Task: estimate the r²SCAN+rVV10 result for LiNbO3-type LiTaO$_{3}$.
Answer: longitudinal sound speed 5.94 km s⁻¹, shear-wave speed 3.56 km s⁻¹ and Θ$_{D}$ 537 K
Experimentally, it has a longitudinal speed of sound of 6.19 km/s, a transverse speed of sound of 3.6 km/s and a Debye temperature of 452 K (diffraction, tantalum-rich crystal, X-ray Debye-Waller factor).